Simulation summary

We ran r²SCAN ΔSCF on r²SCAN+rVV10 geometries on a Ga atom (in C2H6Ga; bonded to 2 C, and to 2 O of the surface) of reacted GaMe3 (split into C2H6Ga (on O) and CH3 (on Ga)) on amorphous InGaZnO4 with 6.9 OH per nm² (coverage 0.86 per nm²) (remark: its lab check passed, but had no case like this; one small patch, and a learned potential made the glass; the surface is metastable, as it has a lower form; its calibration, in a metal, may not carry over; other products may be lower) and found that its Ga 2p3/2 core-electron binding energy (CEBE) from the adsorbate-free substrate's vacuum level on a scale anchored to one measured line is 1121.77 eV.